Simulation summary

Calculations on GeSe2 (space group P63mc) with optB88-vdW yield a DOS within ~0.2 eV of E_F of 0.371 states/eV per atom.

With DFT-PBEsol, we obtain for As1 B3 In1 N3 (space group P3m1) a DOS within ~0.2 eV of E_F of 0.175 states/eV per atom.

With DFT (LDA), we obtain for Co1 Ni2 Pd1 (space group R3m) (biaxial ε_∥ = +1.2%, (0001) plane) a DOS within ~0.2 eV of E_F of 1.363 states/eV per atom, an average band velocity magnitude at E_F of 2.572 10⁵ m/s, a spin polarization near the Fermi level of -71.15 % and a highest spin moment of any atom of 1.753 Bohr magnetons.

Calculations on Hf2MoRu (space group P4/mmm) with PBEsol+SOC yield a DOS within ~0.2 eV of E_F of 0.846 states/eV per atom.

Calculations on Mo1 Re1 S3 Te1 (space group P3m1) with r2SCAN+D3(BJ)-ATM yield a DOS within ~0.2 eV of E_F of 0.402 states/eV per atom.

Calculations on Ba2ScSnO6 (space group Fm-3m) with DFT-PBEsol yield a DOS within ~0.2 eV of E_F of 0.788 states/eV per atom, an arithmetic mean of the Voigt and Reuss shear moduli of 71.39 GPa, a modulus of elasticity (Hill average) of 182.9 GPa, a C11 of 258.9 GPa, a C12 of 79.15 GPa and a C44 of 61.16 GPa.

With DFT-PBEsol, we obtain for Ca1 La1 Pd1 Zn2 (space group Imm2) ((100)-plane biaxial strain: +2.4%, cell clamped out of plane) a DOS within ~0.2 eV of E_F of 0.705 states/eV per atom, an E_strain of 9.812 meV per atom and an avg. in-plane stress (+ = tension) of 2.805 GPa.

Calculations on Rh2PdZn3 (space group P4/mmm) (at 8 GPa) with DFT-r2SCAN yield a DOS within ~0.2 eV of E_F of 0.346 states/eV per atom.

Experimentally, Au1 Sn1 (δ, P63/mmc) has a Young's modulus of 71 GPa (bulk specimen, resonance). Calculations on Au1 Sn1 (space group P-6m2) with DFT-PBEsol yield a DOS within ~0.2 eV of E_F of 0.444 states/eV per atom, an average band velocity magnitude at E_F of 10.28 10⁵ m/s, an arithmetic mean of the Voigt and Reuss shear moduli of 2.57 GPa, a modulus of elasticity (Hill average) of 7.63 GPa, a C11 of 76.24 GPa and a C12 of 67.75 GPa.

Calculations on YPt4Ag (space group F-43m) with DFT-HSE06 yield a DOS within ~0.2 eV of E_F of 0.508 states/eV per atom.

Calculations on Ta2Si (space group P-3m1) (-3% biaxial strain in the (10-10) plane, other dimensions held) with DFT (LDA) yield a DOS within ~0.2 eV of E_F of 0.423 states/eV per atom and an average band velocity magnitude at E_F of 5.469 10⁵ m/s.

With optB88-vdW, we obtain for Bi2 S1 Sc3 (space group Immm) a DOS within ~0.2 eV of E_F of 0.461 states/eV per atom.

Calculations on Au4 Sc1 (space group I4/m) (uniaxial strain ε = +2.4% along [110]) with DFT-r2SCAN yield a DOS within ~0.2 eV of E_F of 0.276 states/eV per atom, an E_strain of 2.962 meV per atom and a uniaxial tensile stress (negative in compression) of 2.250 GPa.

Calculations on ordered Hf1.5Zr0.5Pd (space group P4mm) with DFT-r2SCAN yield a DOS within ~0.2 eV of E_F of 0.634 states/eV per atom, an unscreened plasma energy averaged over polarisation directions of 4.431 eV, an in-plane Drude plasma frequency of 4.676 eV, a ħω_p,c of 3.896 eV, a ρ × λ (directional average) of 13.02 10⁻¹⁶ Ω m² and a ρλ perpendicular to the c-axis of 12.06 10⁻¹⁶ Ω m².

Calculations on Au1 Bi3 Cu1 (space group P2_1/m) with DFT-PBEsol (remark: doubtful) yield a DOS within ~0.2 eV of E_F of 0.454 states/eV per atom.

With WC, we obtain for TaTi2Ru (space group P4/mmm) (on the lattice of ZrTi2Ru) a DOS within ~0.2 eV of E_F of 0.950 states/eV per atom and an average band velocity magnitude at E_F of 3.397 10⁵ m/s.

Calculations on In2 Pt3 W1 (space group P4/mmm) with HSEsol yield a DOS within ~0.2 eV of E_F of 0.438 states/eV per atom.

With DFT-PBEsol, we obtain for Si3C2Ge (space group Imm2) a DOS within ~0.2 eV of E_F of 0.129 states/eV per atom.

With r2SCAN+rVV10, we obtain for Na1 O3 (space group P2_1) a DOS within ~0.2 eV of E_F of 1.108 states/eV per atom.

With AM05, we obtain for Al2 Bi1 Ga2 P3 (space group P3m1) a DOS within ~0.2 eV of E_F of 0.146 states/eV per atom.

Calculations on Au1 Ir1 Pd1 Ti1 (space group I-4m2) with DFT-r2SCAN yield a DOS within ~0.2 eV of E_F of 0.432 states/eV per atom, an average band velocity magnitude at E_F of 4.733 10⁵ m/s, an unscreened plasma energy averaged over polarisation directions of 4.450 eV, an in-plane Drude plasma frequency of 3.951 eV, a ħω_p,c of 5.308 eV and a ρ × λ (directional average) of 13.95 10⁻¹⁶ Ω m².

With vdW-DF2, we obtain for Au2 In1 Y1 (space group Fm-3m) (constrained to the ZrAu2In lattice) a DOS within ~0.2 eV of E_F of 0.459 states/eV per atom.

Calculations on InSbNAs (space group R3m) with SCAN yield a DOS within ~0.2 eV of E_F of 0.375 states/eV per atom.

With optB86b-vdW, we obtain for C3 Mo2 Ti2 (space group C2/m) (constrained to the Ti2Cr2C3 lattice) a DOS within ~0.2 eV of E_F of 0.378 states/eV per atom.